First-principles data

When Zr$_{5}$N$_{3}$ (C2/c) is calculated with r2SCAN, the formation energy is -1.50 eV per atom.
We ran PBEsol on the ZrSi2-type hafnium disilicide(001) surface and found that its surface energy per unit area is 1.68 J/m^2.
We ran r2SCAN on the TiGeO$_{4}$(100) surface (Cmmm) and found that its non-dissociative H$_{2}$ adsorption energy with the r2SCAN functional is -0.10 eV.
We ran r2SCAN+rVV10 on the Cs$_{2}$Pb$_{2}$Te$_{3}$(11$\bar{1}$) surface (C2/c) and found that its surface energy per unit area is 0.25 J/m^2.